Calculated properties

When the etch step (*CH2)Si(CH3)3 + H2O(g) → *CH3 + Si(CH3)3(OH)(g) (H2O breaking the last Si-C back bond) on α-cristobalite SiO2(101) surface with 4.9 single silanols/nm² (1.63 nm² cell) is calculated with RPBE//r2SCAN+rVV10 (remark: not checked against measurements), the E_ads of the reactant (negative if bound) is -0.25 eV, the overall reaction energy (isolated reactants to isolated products) is -1.14 eV, the energy of the adsorbed products relative to the separated reactants is -1.05 eV and the desorption energy of the gas-phase product is -0.10 eV.